Simulation summary

Calculations on LaPd4In3 in R-3m with r2SCAN yield an interband ε_2 at 3 eV of 8.5 and an interband ε_2 at 5 eV of 5.4. With r2SCAN, we obtain for ZnInGa5 in P4/mmm an interband ε_2 at 0.5 eV of 171, an interband ε_2 at 0.75 eV of 105, an interband ε_2 at 1 eV of 93, an interband ε_2 at 1.25 eV of 70, an interband ε_2 at 1.5 eV of 53 and an interband ε_2 at 2 eV of 24. With r2SCAN, we obtain for Ba2CuZn7 in P-4m2 an interband ε_2 at 3 eV of 6.7 and an interband ε_2 at 5 eV of 4.1. Calculations on La2NiIrGa in P4/nmm with r2SCAN yield an interband ε_2 at 3 eV of 14 and an interband ε_2 at 5 eV of 6.7.